First-principles data

Compound, Case, Theory, Remark, ε(0/-1) − E_VBM (orthorhombic Hf0.5Zr0.5O2) [eV], ε(-1/-2) − E_VBM (orthorhombic Hf0.5Zr0.5O2) [eV]
O vacancy near the interface of orthorhombic Hf0.5Zr0.5O2(100) on amorphous SiO2, "5.7 Å into orthorhombic Hf0.5Zr0.5O2 from interface 2, site bonded to 2 Hf + 1 Zr", HISS, one site in one model; a metastable level in HSE06; the same calculation in HSE06 missed its lab check, 5.82, 5.73